Calculated properties

When the gas-phase dissociative ionization e⁻ + MgCp(tBu) → Mg(tBu) + Cp⁺ + 2 e⁻ is calculated with B2GP-PLYP-D3(BJ)//ωB97X-D3(BJ) (remark: not checked against measurements), the thermochemical threshold at 0 K is 11.76 eV.

When the gas-phase dissociative electron attachment e⁻ + Y(OH)(OiPr)2 → Y(OiPr)2⁻ + OH is calculated with B2GP-PLYP-D3(BJ)//ωB97X-D3(BJ) (remark: not checked against measurements), the thermochemical threshold at 0 K is 4.45 eV.

We ran ωB97M-V//ωB97X-D3(BJ) on the gas-phase dissociative ionization e⁻ + BH(NMe2)2 → BH(NMe2) + NMe2⁺ (rearranged) + 2 e⁻ (remark: not checked against measurements) and found that its thermochemical threshold at 0 K is 10.61 eV.

When the gas-phase dissociative electron attachment e⁻ + Te(NH2)(OtBu) → Te(NH2)⁻ + OtBu is calculated with r2SCAN-D4//ωB97X-D3(BJ) (remark: not checked against measurements), the thermochemical threshold at 0 K is 0.70 eV.

We ran CCSD(T)//ωB97X-D3(BJ) on the gas-phase dissociative ionization e⁻ + ZrCl2(NEtMe) → ZrCl2⁺ + NEtMe + 2 e⁻ (remark: not checked against measurements) and found that its thermochemical threshold at 0 K is 11.52 eV.

We ran ωB97M-V//ωB97X-D3(BJ) on the gas-phase dissociative electron attachment e⁻ + AsMe2(OtBu) → AsMe(OtBu) + CH3⁻ (remark: not checked against measurements) and found that its thermochemical threshold at 0 K is 2.64 eV.

When the gas-phase ion-pair formation e⁻ + Sn(iPr)(NMe2)3 → Sn(iPr)(NMe2)2⁻ + NMe2⁺ (rearranged) + e⁻ is calculated with ωB97M-V//ωB97X-D3(BJ) (remark: not checked against measurements), the thermochemical threshold at 0 K is 6.26 eV.

When the Se(NiPr2) + Cl⁺ + 2e⁻ channel in the electron ionization of gas-phase SeCl(NiPr2) is calculated with ωB97M-V//ωB97X-D3(BJ) (remark: not checked against measurements), the thermochemical threshold at 0 K is 15.50 eV.

We ran CCSD(T)//ωB97X-D3(BJ) on the gas-phase dissociative electron attachment e⁻ + InMe2(dmp) → InMe(dmp) + CH3⁻ (dmp: 3-dimethylaminopropyl) (remark: not checked against measurements) and found that its thermochemical threshold at 0 K is 2.78 eV.

When the gas-phase dissociative ionization e⁻ + PH(NEtMe)2 → P(NEtMe)2 + H⁺ + 2 e⁻ is calculated with PBE0-D3(BJ)//ωB97X-D3(BJ) (remark: not checked against measurements), the thermochemical threshold at 0 K is 16.73 eV.

We ran CCSD(T)//ωB97X-D3(BJ) on loss of neutral ZnCl on electron ionization of gaseous ZnCl(NC4H8) to leave a rearranged NC4H8⁺ cation and 2 free electrons (ligand: pyrrolidino) (remark: not checked against measurements) and found that its thermochemical threshold at 0 K is 8.30 eV.

When the gas-phase dissociative ionization e⁻ + SnMe3(NMe2) → SnMe3 + NMe2⁺ (rearranged) + 2 e⁻ is calculated with B2GP-PLYP-D3(BJ)//ωB97X-D3(BJ) (remark: not checked against measurements), the thermochemical threshold at 0 K is 8.48 eV.

When the gas-phase dissociative ionization e⁻ + Cr(CO)5(SMe2) → Cr(CO)5 + Me2S⁺ + 2 e⁻ is calculated with B2GP-PLYP-D3(BJ)//ωB97X-D3(BJ) (remark: not checked against measurements), the thermochemical threshold at 0 K is 10.28 eV.

We ran ωB97M-V//ωB97X-D3(BJ) on the gas-phase ion-pair formation e⁻ + Ti(OMe)4(NHMe2) → Ti(OMe)4⁻ + HNMe2⁺ + e⁻ (remark: not checked against measurements) and found that its thermochemical threshold at 0 K is 8.31 eV.

We ran r2SCAN-D4//ωB97X-D3(BJ) on the gas-phase ion-pair formation e⁻ + Sc(vinyl)3 → Sc(vinyl)2⁺ + C2H3⁻ + e⁻ (remark: not checked against measurements) and found that its thermochemical threshold at 0 K is 8.42 eV.

We ran B2GP-PLYP-D3(BJ)//ωB97X-D3(BJ) on the gas-phase dissociative ionization e⁻ + ScH(iPr)2 → ScH(iPr) + iPr⁺ + 2 e⁻ (remark: not checked against measurements) and found that its thermochemical threshold at 0 K is 10.03 eV.